{"compound": "K3Y(BO3)2", "space_group": "Pnnm", "method": "DFT (r2SCAN)", "B/G": 3.74, "speed of longitudinal sound waves [km/s]": 5.86, "transverse elastic wave velocity v_t [km/s]": 2.60, "average speed of sound [km/s]": 2.94, "Debye temperature θ_D [K]": 357, "minimum lattice thermal conductivity [W/m·K]": 1.0}
{"compound": "Ni2RuIr", "space_group": "Cm", "method": "DFT (r2SCAN)", "mean Bader effective charge Q_B of Ni [e]": 0.13, "mean Bader effective charge Q_B of Ru [e]": 0.10, "mean Bader effective charge Q_B of Ir [e]": -0.36}
{"compound": "NaS2", "space_group": "I-42d", "method": "DFT (r2SCAN)", "K_0 [GPa]": 23}
{"compound": "SrMgIn2Ga2", "space_group": "P-3m1", "method": "DFT (r2SCAN)", "450 nm reflectance [%]": 72, "550 nm reflectance [%]": 68, "633 nm reflectance [%]": 70, "650 nm reflectance [%]": 69}
{"compound": "SrCaMnTe3", "space_group": "Cmcm", "method": "r2SCAN+SOC", "magnetic anisotropy constant K [MJ/m³]": 0.17, "MAE [meV per magnetic atom]": 0.21}
{"compound": "Mg2RuRhAs2", "space_group": "Ibam", "method": "DFT (r2SCAN)", "volume-normalized absorption cross section of a small nanosphere in water (400–700 nm) [μm²/μm³]": 13, "volume-normalized absorption cross section of a small nanosphere in water (700–1350 nm) [μm²/μm³]": 9.0}
{"compound": "Y2Ru3Pt", "space_group": "R-3m", "method": "DFT (r2SCAN)", "ω_p [eV]": 3.26, "root-mean-square Fermi velocity [×10⁵ m/s]": 3.83, "ρ_0λ product [×10⁻¹⁶ Ω m²]": 19.9, "minimum plasma energy ħω_p [eV]": 1.67, "highest plasma frequency ω_p in any direction [eV]": 3.81, "ρλ product along the best axis [×10⁻¹⁶ Ω m²]": 14.7}
{"compound": "Li4IBrCl2", "space_group": "Pmn2_1", "method": "r2SCAN+rVV10", "average volume per atom [Å³/atom]": 23.9}
{"compound": "YbBiO2I", "space_group": "P2_1/m", "method": "DFT (r2SCAN)", "electron m* (∥ b) [m_0]": 0.87, "electron effective mass along a direction 7° from [10−1] [m_0]": 0.93, "electron effective mass along a direction 3° from [101] [m_0]": 4.9}
{"compound": "CrPd6Al", "space_group": "Cmmm", "method": "DFT (r2SCAN)", "Cr 3d PDOS at E_F (states/eV/Cr atom)": 1.49, "Pd 4d PDOS at E_F (states/eV/Pd atom)": 0.55, "Al 3p PDOS at E_F (states/eV/Al atom)": 0.18}
{"compound": "NiRh5Zn4", "space_group": "P4/mmm", "method": "DFT (r2SCAN)", "bare conduction-electron plasma energy E_p [eV]": 5.95, "smallest principal value of unscreened ħω_p [eV]": 4.87, "lowest plasmon energy ħω_pl [eV]": 19.31, "−ε_1/ε_2 at 633 nm": 0.22, "solar absorptance at zero transmittance [%]": 34, "visible transmittance T_vis at a film thickness of 10 nm [%]": 25}
{"compound": "V2MoNi", "space_group": "P4/mmm", "method": "DFT (r2SCAN)", "formation energy from the elements [eV atom⁻¹]": -0.09}
{"compound": "hexagonal YPdAl", "space_group": "P-62m", "method": "DFT (r2SCAN)", "mean Bader basin volume V_Bader of Y [Å³]": 15.6, "mean Bader basin volume V_Bader of Pd [Å³]": 29.5, "mean Bader basin volume V_Bader of Al [Å³]": 14.5}
{"compound": "Au2O(SeO3)2", "space_group": "Pba2", "method": "r2SCAN+rVV10", "bandgap pressure coefficient α_P [meV/GPa]": 15.9, "computed derivative of the band gap with respect to ln V [eV]": -0.58, "computed change in the smallest direct energy gap per unit volumetric strain [eV]": -0.54, "bulk modulus under hydrostatic loading [GPa]": 36.7}
{"compound": "C12H14N2NiO8", "space_group": "P-1", "method": "r2SCAN+rVV10 shifted to the HSE06 gap", "static refractive index n(0)": 1.76, "high-frequency dielectric constant ε_∞": 3.10, "refractive index at 589 nm": 1.81, "static electronic birefringence": 0.443, "Δn(589 nm)": 0.512, "V-number": 21}
{"compound": "RbCdGeAs2", "space_group": "P-1", "method": "r2SCAN+rVV10 shifted to the HSE06 gap", "computed absorption onset relative to the band gap [eV]": 0.35, "direct absorption onset at α = 10 μm⁻¹ [eV]": 2.10, "α_dir(589 nm) [per μm]": 10, "ideal PCE at 0.5 μm absorber thickness (direct transitions only) [%]": 23.7}